First-principles data

crystal  system  theory  remark  result
amorphous InGaZnO4  13 O atoms (those within 4 Å of the defect) at an O vacancy (charge 0; the missing O was bonded to 2 Ga and 1 Zn; nearest metals Ga at 1.6 Å, Zn at 1.6 Å, Ga at 1.7 Å, Zn at 3.1 Å and In at 3.3 Å)  DFT (r2SCAN)  not checked against measurements; a learned potential made the glass  initial-state contribution to the mean oxygen 1s binding-energy shift from the same atoms in the absence of the defect 0.07 eV
amorphous gallium-zinc oxide (1:1 Ga:Zn)  11 non-hydroxyl O atoms (those within 4 Å of the defect) at interstitial H (charge +1; as a hydroxyl; nearest metals Zn at 2.4 Å, Zn at 2.4 Å, Zn at 2.5 Å, Ga at 2.6 Å and Ga at 2.7 Å)  DFT (r2SCAN)  not checked against measurements; a learned potential made the glass; includes a lasting rearrangement of the glass; without the cell's charged background, about 0.2 eV higher per unit of positive charge  initial-state contribution to the mean oxygen 1s binding-energy shift from the same atoms in the absence of the defect 0.06 eV
amorphous indium-zinc oxide (1:3 In:Zn)  10 O atoms (those within 4 Å of the defect) at an O vacancy (charge +2; the missing O was bonded to 4 Zn; nearest metals Zn at 2.4 Å, Zn at 2.5 Å, Zn at 2.5 Å, Zn at 2.6 Å and Zn at 2.8 Å)  DFT (r2SCAN)  not checked against measurements; a learned potential made the glass; without the cell's charged background, about 0.2 eV higher per unit of positive charge  initial-state contribution to the mean oxygen 1s binding-energy shift from the same atoms in the absence of the defect 0.32 eV
amorphous indium-zinc oxide (1:2 In:Zn)  12 O atoms (those within 4 Å of the defect) at interstitial H (charge -1; as H on metal; nearest metals Zn at 1.6 Å, In at 2.3 Å, In at 2.5 Å, Zn at 2.8 Å and In at 3.1 Å)  DFT (r2SCAN)  not checked against measurements; a learned potential made the glass; the structure isn't a minimum in HSE06; usually not the lowest form at this charge; includes a lasting rearrangement of the glass; without the cell's charged background, about 0.2 eV higher per unit of positive charge  initial-state contribution to the mean oxygen 1s binding-energy shift from the same atoms in the absence of the defect 0.00 eV
amorphous In-Ga-Zn oxide (In:Ga:Zn = 1:3:2)  13 O atoms (those within 4 Å of the defect) at an O vacancy holding one H (charge -1; as H on metal; the missing O was bonded to 3 Ga and 1 Zn; nearest metals Ga at 2.0 Å, Ga at 2.2 Å, Ga at 2.4 Å, Zn at 2.4 Å and Ga at 3.0 Å)  DFT (r2SCAN)  not checked against measurements; a learned potential made the glass; it may ionize in a larger cell; metals trap two of the electrons, and in HSE06 such forms are almost never as stable as charge +1; includes a lasting rearrangement of the glass; without the cell's charged background, about 0.2 eV higher per unit of positive charge  initial-state contribution to the mean oxygen 1s binding-energy shift from the same atoms in the absence of the defect -0.04 eV
a-In–Ga–Zn–O with cation ratio In:Ga:Zn = 2:1:3  11 O atoms (those within 4 Å of the defect) at an O vacancy holding one H (charge +1; as H on metal; the missing O was bonded to 2 In, 1 Ga and 1 Zn; nearest metals In at 2.1 Å, In at 2.3 Å, Ga at 2.3 Å, Zn at 3.0 Å and Zn at 3.4 Å)  DFT (r2SCAN)  not checked against measurements; a learned potential made the glass; without the cell's charged background, about 0.2 eV higher per unit of positive charge  initial-state contribution to the mean oxygen 1s binding-energy shift from the same atoms in the absence of the defect 0.10 eV
a-In–Ga–Zn–O with cation ratio In:Ga:Zn = 3:1:2  11 non-hydroxyl O atoms (those within 4 Å of the defect) at interstitial H (charge -1; as a hydroxyl; nearest metals Ga at 2.4 Å, In at 2.6 Å, In at 2.7 Å, Zn at 3.3 Å and In at 3.6 Å)  DFT (r2SCAN)  not checked against measurements; a learned potential made the glass; it may ionize in a larger cell; metals trap two of the electrons, and in HSE06 such forms are almost never as stable as charge +1; without the cell's charged background, about 0.2 eV higher per unit of positive charge  initial-state contribution to the mean oxygen 1s binding-energy shift from the same atoms in the absence of the defect 0.00 eV
a-In–Ga–Zn–O with cation ratio In:Ga:Zn = 3:1:1  14 O atoms (those within 4 Å of the defect) at an O vacancy (charge +2; the missing O was bonded to 2 In and 2 Zn; nearest metals In at 2.0 Å, Zn at 2.3 Å, Zn at 2.3 Å, In at 3.0 Å and Zn at 3.4 Å)  DFT (r2SCAN)  not checked against measurements; a learned potential made the glass; includes a lasting rearrangement of the glass; without the cell's charged background, about 0.2 eV higher per unit of positive charge  initial-state contribution to the mean oxygen 1s binding-energy shift from the same atoms in the absence of the defect 0.28 eV
a-In–Ga–Zn–O with cation ratio In:Ga:Zn = 2:1:2  12 O atoms (those within 4 Å of the defect) at interstitial H (charge -1; as H on metal; nearest metals Zn at 1.7 Å, Zn at 1.7 Å, In at 2.7 Å, In at 3.2 Å and Zn at 3.4 Å)  DFT (r2SCAN)  not checked against measurements; a learned potential made the glass; usually not the lowest form at this charge; without the cell's charged background, about 0.2 eV higher per unit of positive charge  initial-state contribution to the mean oxygen 1s binding-energy shift from the same atoms in the absence of the defect -0.21 eV
amorphous gallium-zinc oxide (1:5 Ga:Zn)  16 O atoms (those within 4 Å of the defect) at an O vacancy holding two H (charge 0; as two H on metals; the missing O was bonded to 4 Zn; nearest metals Zn at 1.7 Å, Zn at 1.8 Å, Zn at 2.8 Å, Zn at 2.9 Å and Zn at 3.7 Å)  DFT (r2SCAN)  not checked against measurements; a learned potential made the glass  initial-state contribution to the mean oxygen 1s binding-energy shift from the same atoms in the absence of the defect -0.04 eV
amorphous In-Ga-Zn oxide (In:Ga:Zn = 4:1:1)  12 O atoms (those within 4 Å of the defect) at an O vacancy (charge 0; the missing O was bonded to 1 In and 2 Ga; nearest metals Ga at 1.4 Å, In at 1.9 Å, Ga at 2.0 Å, In at 3.5 Å and In at 3.6 Å)  DFT (r2SCAN)  not checked against measurements; a learned potential made the glass  initial-state contribution to the mean oxygen 1s binding-energy shift from the same atoms in the absence of the defect 0.05 eV
HfO2/SiO2/Si(001) structure with nitridation of the SiO2 layer  model's 24 O atoms bonded to two Si in the amorphous SiO2 on the channel's lower face in a stack  PBEsol on HSE06 geometries  atoms' shifts narrowly missed their lab check; one small model of the interface; includes this model's interface dipole  average initial-state O 1s XPS shift from the mean binding energy inside the amorphous SiO2 on the top side of the channel 0.18 eV; min. ΔEB(O 1s) (initial state, relative to mean EB inside amorphous SiO2 on the channel top surface) -0.27 eV; upper end of the range of initial-state oxygen 1s XPS shifts from the mean peak position inside the amorphous SiO2 covering the channel's top face 0.60 eV